First-principles data

TASK run on CaBeGe in P4/nmm finished: computed band gap = 0.00 eV
VASP (PBE) run on ⅓ As + ⅓ Cl + ⅓ F on Ge(111) at +3% strain (remark: counted from the hydrogen-terminated face) finished: surface stress change Δτ = 0.454 N/m
r2SCAN meta-GGA run on MgGa in I41/a, (110) facet finished: E_vac − EF = 3.80 eV
r2SCAN meta-GGA run on Hf3Nb3Sn2 in R32 finished: E_form = -0.21 eV/atom